Calculations on tetragonal ordered HgS0.25Se0.5Te0.25 [P-4m2] with PET-OMat-S (machine-learned potential) yield an elastic tensor component C44 of 20.56 GPa, a ν_H of 0.345, a polycrystalline longitudinal sound velocity of 2.792 km s⁻¹, a v_t (polycrystal) of 1.357 km s⁻¹ and an elastic-constant Debye temperature T_D of 144.1 K.
Calculations on tetragonal ordered GaP0.8As0.2 [I-4m2] with GFN1-xTB (tight binding) yield an elastic tensor component C44 of 47.42 GPa, a ν_H of 0.263, a Vickers hardness H_V from an empirical formula of 5.653 GPa, a polycrystalline longitudinal sound velocity of 5.403 km s⁻¹, a v_t (polycrystal) of 3.062 km s⁻¹ and an elastic-constant Debye temperature T_D of 357.7 K.
With MACE-MPA-0 (machine-learned potential), we obtain for hexagonal TiZrNSe [P-6m2] an elastic tensor component C44 of 80.95 GPa, a ν_H of 0.287, a polycrystalline longitudinal sound velocity of 6.014 km s⁻¹, a v_t (polycrystal) of 3.286 km s⁻¹ and an elastic-constant Debye temperature T_D of 445.2 K.
Calculations on LaLu2Cu [P4mm] with SevenNet-l3i5 (machine-learned potential) yield an elastic tensor component C44 of 15.42 GPa, a ν_H of 0.344, a polycrystalline longitudinal sound velocity of 2.888 km s⁻¹, a v_t (polycrystal) of 1.407 km s⁻¹ and an elastic-constant Debye temperature T_D of 156.8 K.